First-principles data

gas-phase protolysis WH(CH3O)Cp2 + CH3OH → W(CH3O)2Cp2 + H2 / transition-state theory with Eckart tunneling on ωB97M-V//ωB97X-D3(BJ) (remark: this method missed its lab check on rates) / high-pressure-limit log₁₀(reaction efficiency per collision) at 100 °C -33.1 / high-pressure-limit log₁₀(reaction efficiency per collision) at 200 °C -27.2 / high-pressure-limit log₁₀(reaction efficiency per collision) at 300 °C -23.3 / high-pressure-limit log₁₀(reaction efficiency per collision) at 400 °C -20.5
the gas-phase abstraction Hf(CH3O)4 + F → Hf(CH3O)3(HCHO) + HF / transition-state theory with Eckart tunneling on ωB97M-V//ωB97X-D3(BJ) (remark: not checked against measurements; in ωB97M-V at 300 °C it's limited by collisions, so only an upper bound; overstated, as the saddle lies below the reactants) / high-pressure-limit log₁₀(reaction efficiency per collision) at 100 °C 0.0 / high-pressure-limit log₁₀(reaction efficiency per collision) at 200 °C 0.0 / high-pressure-limit log₁₀(reaction efficiency per collision) at 300 °C 0.0 / high-pressure-limit log₁₀(reaction efficiency per collision) at 400 °C 0.0
gas-phase oxidative addition of HF at Rh(C2H4)(acac) to form RhH(C2H4)(acac)F, acac: acetylacetonate / transition-state theory with Eckart tunneling on ωB97M-V//ωB97X-D3(BJ) (remark: this method missed its lab check on rates; may be far slower at low pressure) / high-pressure-limit log₁₀(reaction efficiency per collision) at 100 °C -6.1 / high-pressure-limit log₁₀(reaction efficiency per collision) at 200 °C -5.7 / high-pressure-limit log₁₀(reaction efficiency per collision) at 300 °C -5.4 / high-pressure-limit log₁₀(reaction efficiency per collision) at 400 °C -5.2
gas-phase reaction of Sc(N(CH3)2)3 with CH3 to form Sc(CH3NCH2)(N(CH3)2)2 and CH4 / transition-state theory with Eckart tunneling on ωB97M-V//ωB97X-D3(BJ) (remark: not checked against measurements) / high-pressure-limit log₁₀(reaction efficiency per collision) at 100 °C -5.3 / high-pressure-limit log₁₀(reaction efficiency per collision) at 200 °C -5.0 / high-pressure-limit log₁₀(reaction efficiency per collision) at 300 °C -4.8 / high-pressure-limit log₁₀(reaction efficiency per collision) at 400 °C -4.7
SiF3NH2 + NH3 → SiF2(NH2)2 + HF (gas-phase protonolysis) / transition-state theory with Eckart tunneling on ωB97M-V//ωB97X-D3(BJ) (remark: this method missed its lab check on rates) / high-pressure-limit log₁₀(reaction efficiency per collision) at 100 °C -17.2 / high-pressure-limit log₁₀(reaction efficiency per collision) at 200 °C -14.7 / high-pressure-limit log₁₀(reaction efficiency per collision) at 300 °C -13.0 / high-pressure-limit log₁₀(reaction efficiency per collision) at 400 °C -11.8
ligand-exchange pathway from IrCl(CO)3 + SiH2Cl2 to IrH(CO)3 + SiHCl3 in the gas phase / transition-state theory with Eckart tunneling on ωB97M-V//ωB97X-D3(BJ) (remark: not checked against measurements) / high-pressure-limit log₁₀(reaction efficiency per collision) at 100 °C -9.6 / high-pressure-limit log₁₀(reaction efficiency per collision) at 200 °C -8.9 / high-pressure-limit log₁₀(reaction efficiency per collision) at 300 °C -8.4 / high-pressure-limit log₁₀(reaction efficiency per collision) at 400 °C -8.0
AlCl3 + PH3 → Al(PH2)Cl2 + HCl (gas-phase protonolysis) / transition-state theory with Eckart tunneling on ωB97M-V//ωB97X-D3(BJ) (remark: this method missed its lab check on rates) / high-pressure-limit log₁₀(reaction efficiency per collision) at 100 °C -17.5 / high-pressure-limit log₁₀(reaction efficiency per collision) at 200 °C -14.6 / high-pressure-limit log₁₀(reaction efficiency per collision) at 300 °C -12.7 / high-pressure-limit log₁₀(reaction efficiency per collision) at 400 °C -11.3